First-principles data

rev-vdW-DF2 predicts that the reaction between adsorbed cyclo[C(C(CH2)(CH3))CHCHC(CH3)CHCH] and adsorbed O that yields adsorbed cyclo[C(C(CH)(CH3))CHCHC(CH3)CHCH] and OH on Ru(0001) (remark: not checked against measurements) has an energy of reaction with all species adsorbed separately of 0.52 eV. RPBE//rev-vdW-DF2 gives MoO2Br2* + B* -> MoO2Br* + BBr* on Mo (321) (remark: this method puts whole depositions too far uphill) an energy of reaction with all species adsorbed separately of 0.37 eV. ωB97M-V//r2SCAN+rVV10 gives the reaction O-H* + Ge2H6 → O-GeH2(GeH3)* + H2 on a-SiO2 (4.1 OH/nm²) (1.45 nm² supercell) (remark: not checked against measurements; one patch of a glass that a learned potential made; the slab has a lower form) a reaction energy to the adsorbed products, relative to the separated reactants of -0.42 eV, a reaction energy including product desorption, relative to the separated reactants of -0.39 eV and a desorption energy E_des of the gas-phase product of 0.02 eV.